Calculated properties

With HSE06+D3(BJ), we obtain for C16H4Cl4Bi4 [P-1] (remark: doubtful) a computed smallest direct gap of 0.828 eV. Calculations on AuLiO4Sr2 [P4/mmm] with GW (G0W0@LDA) yield a computed smallest direct gap of 3.189 eV. Calculations on CdI2O2Pb2 [C2/m] with DSH yield a computed smallest direct gap of 3.671 eV. With LDA, we obtain for Sr2ZrHfO6 [P21/c] a computed smallest direct gap of 3.824 eV. With HSE06, we obtain for BIn2NP2 [Cm] a computed smallest direct gap of 0.662 eV. Calculations on Ba3In2O6 [I4/mmm] (uniaxially strained by -1.5% along [100]) with HSE06 yield a computed smallest direct gap of 2.853 eV. With HSE06, we obtain for Pb8S3Se4Te [P4/mmm] a computed smallest direct gap of 0.497 eV. Calculations on ClCsF6 [R-3m] with AM05 yield a computed smallest direct gap of 3.202 eV.